Formula & Space group & Case & Functional & Remark & Result \\
\hline
HgMgTe2 & P-4m2 & - & PET-OMat-S+D3(BJ) (machine-learned potential) & - & lowest ω_opt(Γ) (< 0 if imaginary) 23.51 1/cm \\
CaSSeY & R3m & [0001]–[1-100] shear strain: +2.4% & MACE-MPA-0 (machine-learned potential) & - & lowest ω_opt(Γ) (< 0 if imaginary) 125.8 1/cm \\
ZnGa2GeN4 & I-42m & - & r2SCAN & - & lowest ω_opt(Γ) (< 0 if imaginary) 180.9 1/cm; mean electronic dielectric constant ε∞ 5.565; polarization-averaged long-wavelength refractive index 2.359; birefringence (ne − no) 0.006 \\
AlHfNiRu & F-43m & - & PBEsol & - & lowest ω_opt(Γ) (< 0 if imaginary) 182.3 1/cm \\
Ir4Sb4Se3Te & R3 & - & PET-OMAD-S (machine-learned potential) & - & lowest ω_opt(Γ) (< 0 if imaginary) 89.17 1/cm \\
Hf2NbSe2Te4 & P3m1 & - & r²SCAN+D3(BJ) & - & lowest ω_opt(Γ) (< 0 if imaginary) 18.22 1/cm \\
BaNiO6RhSr & F-43m & - & PBEsol & doubtful & lowest ω_opt(Γ) (< 0 if imaginary) -101.1 1/cm \\
Co2SrZr & P4/mmm & - & MACE-MPA-0 (machine-learned potential) & - & lowest ω_opt(Γ) (< 0 if imaginary) 69.34 1/cm \\
La2PtCuP2 & P-6m2 & - & PBEsol & - & lowest ω_opt(Γ) (< 0 if imaginary) -106.7 1/cm \\
In2Ga2As3Sb & P3m1 & -1% biaxial strain in the (0001) plane & PBEsol & - & lowest ω_opt(Γ) (< 0 if imaginary) 26.60 1/cm \\
HgPb3Se3Te & R3m & at 4 GPa & PET-OMAD-S (machine-learned potential) & - & lowest ω_opt(Γ) (< 0 if imaginary) 25.78 1/cm \\
BaO4Ra3 & Cmmm & - & PBEsol & - & lowest ω_opt(Γ) (< 0 if imaginary) -46.51 1/cm; mean electronic dielectric constant ε∞ 4.357; polarization-averaged long-wavelength refractive index 2.087 \\